| Compound | System | Method | Remark | Result |
|---|---|---|---|---|
| amorphous SiO2 with 4.1 Si-CH3 per nm² | C atom (in C4H8O; bonded to 3 H and C) of reacted butanal (turned into C5H11O (with CH3 from the slab, on Si)), coverage 0.69 per nm² | PBEsol ΔSCF on r²SCAN+rVV10 geometries | its lab check passed, but had no case like this; one small patch, and a learned potential made the glass; other products may be lower | C 1s XPS binding energy referred to the vacuum level of the surface before adsorption and calibrated to a single measured peak 289.73 eV |
| bare Mo(110) | C atom (bonded to H and 2 C, and to Mo of the surface; C-C 1.43 to 1.46 Å, C-surface Mo 2.25 Å; one of 2 alike) of intact adsorbed benzotriazole, coverage 0.89 per nm² | PBEsol ΔSCF on r²SCAN+rVV10 geometries | its lab check passed, but had no case like this | binding energy Eb of the carbon 1s level with respect to the Fermi energy after calibration to one experimental line 284.26 eV |
| H–Si(100)(2×1) with one Si–H bond per dimer atom | C atom (in C10H24MoN3; bonded to 3 H and N; one of 2 alike) of the adsorbed product of the step Si-H* + Mo(NtBu)2(NMe2)2 → Si-Mo(NtBu)2(NMe2)* + HNMe2, adsorbate coverage of 0.85 per nm² | r²SCAN ΔSCF on r²SCAN+rVV10 geometries | its lab check passed, but had no case like this; the product may have lower forms | C 1s XPS binding energy referred to the vacuum level of the surface before adsorption and calibrated to a single measured peak 290.64 eV |
| bare a-InGaZnO4 | C atom (in CH3AlCl; bonded to 3 H and Al) of reacted AlMe2Cl (split into CH3AlCl (on O) and CH3 (on O)), adsorbate coverage of 0.86 per nm² | PBEsol ΔSCF on r²SCAN+rVV10 geometries | its lab check passed, but had no case like this; one small patch, and a learned potential made the glass; other products may be lower | C 1s XPS binding energy referred to the vacuum level of the surface before adsorption and calibrated to a single measured peak 289.40 eV |